formula	symmetry	system	experimental value	functional	result
TiIr2B4	Immm, No. 71	-	-	a learned potential, which relaxed it where DFT didn't	volume from machine-learning force field relaxation without DFT refinement 9.35 Å³ per atom; formation energy ΔEf predicted by a machine-learned interatomic potential (MLIP) for its own relaxed structure -0.475 eV/atom; energy above hull after MLIP-only relaxation 70 meV per atom
LiGeBO4	I2_12_12_1, No. 24	-	-	r²SCAN	theoretical density 4.14 g/cc; energy above the convex hull of competing phases 119 meV per atom; crystal binding energy relative to isolated atoms 5.43 eV/atom
ZrMn4ZnGa2	I4_1/amd, No. 141	-	-	r²SCAN	formation energy from the elements -0.2 eV/atom
cristobalite-type BPO4	I-4	-	-	AFQMC on cohesion (against r²SCAN)	ΔE_coh (AFQMC − DFT) -0.03 eV/atom
NaSrCu2P2	P6_3/mmc, No. 194	-	-	r²SCAN	shear modulus 32 GPa; E 82 GPa
K2MnPdF6	Fm-3m, No. 225	-	-	HSE06	theoretical direct gap Eg^dir 3.05 eV; theoretical density 3.83 g/cc; energy above the convex hull of competing phases 48 meV per atom
A15 Zr3Hg	-	-	-	PBE	theoretical band gap 0.0 eV
Mn3NiN	P4/nmm, No. 129	-	-	r²SCAN+rVV10	formation energy from the elements -0.4 eV/atom
RhTeCl	P6_3/mmc, No. 194	-	-	r²SCAN, of the electrons alone, at long wavelengths	optical refractive index 3.002; Δn 1.163
VCrGeC	P6_3mc, No. 186	-	-	r²SCAN	shear modulus 97 GPa; E 243 GPa
wurtzite MnS	-	transition: Néel	Curie-Weiss temperature = -938 K (γ)	r²SCAN linear response	Curie-Weiss temperature from linear response -942 K
MgIn2S4	P-3m1, No. 164	-	-	DD-r²SCANH with spin-orbit coupling	Eg^dir − Eg (DD-r2SCANH) 0.00 eV